{"formula": "Na6TiMn2F18", "sg": "P-3m1, no. 164", "xc": "PBE+U", "average volume per atom [Å³ per atom]": 13.8}